With r2SCAN, we obtain for BaPt2In2 (I4/mmm) a hyperbolic bandwidth of 0.00 eV and an average interband dielectric loss factor ε″ over the 800–2500 nm band of 28. Calculations on TiMo2Ga2 (No. 127) with r2SCAN yield an ε″ (interband, 3 eV) of 18 and an ε″ (interband, 5 eV) of 12. With r²SCAN+U, we obtain for Cs2VF6 (No. 71) a magnetic moment at the V site of 0.78 Bohr magnetons. Calculations on Cs6GaSb3 (No. 11) with r²SCAN+rVV10 yield a formation enthalpy of -0.63 eV per atom.